We ran ωB97M-V//r2SCAN+rVV10 on Mo(CO)6 adsorbed on a full inhibitor layer of acetylacetone (enol) (bound by Hacac + NH2* → C5H7O2* + NH3; 3.4 per nm²), less one molecule per cell, on amorphous Si3N4 surface with 4.3 NH2 nm⁻² and 4.3 NH nm⁻² (1.16 nm² cell) (remark: not checked against measurements; one patch of a glass that a learned potential made; the slab has a lower form) and found that its adsorption energy of the intact molecule, negative when bound is -0.72 eV.
We ran r2SCAN with half a core hole on an O atom (of a hydroxyl; neighbours Zn at 2.13 Å (which has 4 O), In at 2.19 Å (6 O), In at 2.20 Å (6 O); H at 1.010 Å; 1.01 Å from the defect) at interstitial H (charge +1; as a hydroxyl; nearest metals Zn at 2.4 Å, Zn at 2.6 Å, In at 2.6 Å, In at 2.8 Å and In at 3.0 Å) in indium zinc oxide (amorphous, 1 In per 1 Zn) (1 eV broadening, energy scale calibrated to ZnO's measured peak) (remark: such values missed their lab check; a learned potential made the glass) and found that its rising-edge energy at 0.25 Mb in the O K-edge absorption spectrum is 533.01 eV, its O K-edge XAS centroid (528–548 eV) is 540.05 eV, its O K-edge XAS peak position (1st of 3 peaks) is 534.7 eV, its hν at the 2nd of 3 O K-edge absorption maxima is 537.6 eV and its photon energy at the 3rd of 3 O K-edge absorption maxima is 541.6 eV.
When Ga-doped rutile TiO2 with 2 Ga replacing Ti and 1 O vacancy per 8 formula units (lowest arrangement found, (101) film clamped to the lattice of SnO2, space group P1) is calculated with r2SCAN+rVV10 (remark: not checked against measurements; for one orientation of the dopants), the average bond length at the Ga sites is 1.941 Å, the shortest Ga–ligand distance is 1.867 Å, the CN_eff(Ga) is 4.8, the Δr_max(Ga) from the ideal site is 0.42 Å, the average bond length at the Ti sites is 1.942 Å and the shortest Ti–ligand distance is 1.745 Å.
When Si–Ge bond cleavage in SiH2(GeH3)-GeH3 (a cluster model of SiGe) by HF2⁻ in aqueous solution (3 further explicit waters, etchant at 1 mol/L, associative path) is calculated with ωB97M-V/SMD//B3LYP-D4 (remark: this method missed its lab check; rough, as its top isn't a saddle; ωB97M-V's barriers for Ge and SiGe are far above those from measured etch rates), the ΔG‡(25 °C, largest rise from reactants or any earlier minimum) is 75.4 kJ mol⁻¹, the log10 of the Eyring rate constant per bond (s⁻¹) at 25 °C and 1 M etchant is -0.4 and the log k2 (Eyring, per bond, k2 in M⁻¹ s⁻¹, 25 °C, infinite dilution) is -0.4.
When a-InGaZnO4 at a low density of 5.24 g/cm³ (defect-free, quenched sample 8) is calculated with r2SCAN ΔSCF (remark: such values missed their lab check; a learned potential made the glass), the change in the mean O 1s − In 3d binding energy difference relative to crystalline In2O3 is 0.03 eV, the average O 1s − Ga 2p core-level binding energy difference minus that of crystalline β-Ga2O3 is -0.27 eV and the change in the mean O 1s − Zn 2p binding energy difference relative to crystalline ZnO is -0.36 eV.
We ran rev-vdW-DF2 on *Al(CH3)F2 → *Al(CH3)F + *F over Rh(111) (remark: this method missed its lab check; the saddle has no imaginary mode on a rigid slab) and found that its activation barrier relative to the adsorbed reactant is 1.14 eV and its apparent activation energy relative to the gas-phase reactant is -0.04 eV.
When the reaction [C4H7O2]* + HfCl4 → Cl* + [C4H7O2]HfCl3 at a full inhibitor layer of butanoic acid (bound by nPrCOOH + OH* → C4H7O2* + H2O; 3.4 per nm²), less one molecule per cell, on OH-terminated amorphous SiO2 (4.1 OH nm⁻²) (1.45 nm² cell) is calculated with optB88-vdW//r2SCAN+rVV10 (remark: not checked against measurements; a higher saddle may lie on the way; an unconfirmed saddle; one patch of a glass that a learned potential made; the slab has a lower form), the ΔE‡ relative to the separated reactants is 0.04 eV and the activation barrier relative to the adsorbed state is 1.82 eV.
When selenium replacing oxygen in t-zirconia is calculated with DFT-HSE06 (remark: an unsure finite-size correction; the host's gap may be too narrow), the (6+/2+) CTL above the VBM is 2.44 eV and the (6+/2+) CTL below the CBM is 3.30 eV.